[r²SCAN + T-matrix and Boltzmann transport] 3C-SiC (F-43m, #216), Ba-on-C substitution, charge +4, no free-carrier scattering, 1e20 defects/cm³ (remark: this method missed its lab check on dopants that give free carriers; the defect's scattering is probably a little low): κL at 200 K = 181 W m⁻¹ K⁻¹, κL at 400 K = 129 W m⁻¹ K⁻¹, κL at 600 K = 99.7 W m⁻¹ K⁻¹